With r²SCAN+rVV10, we obtain for an isolated C adatom on single-layer MoS2 (remark: the adatom is metastable, as it's lower once it enters or rearranges the surface) a d_min(adatom–S) at the lowest-energy adsorption site of 1.79 Å, a height h at the preferred adsorption site, above the top atom of the clean surface of -0.07 Å, a q_Bader at the most stable adsorption site of -0.57 e and an unsigned Hirshfeld spin moment of the adatom in its ground-state adsorption site of 0.02 Bohr magnetons.